{"formula": "an isolated pair of neutral Ar and Pb atoms", "case": "lowest electronic state found, spin-unrestricted", "xc": "scalar-relativistic ωB97M-V", "remark": "unlike r2SCAN's", "Nα − Nβ at R = 0.6 Å": 2}
{"formula": "SiBrI3* → SiBrI2* + I* on the Si-terminated (10-11) surface of hexagonal MoSi2", "xc": "harmonic transition-state theory on rev-vdW-DF2", "remark": "this method missed its lab check on barriers; the surface itself rearranges", "log10 kb (s⁻¹ per site, unit coverages) at 300 °C": -3.6}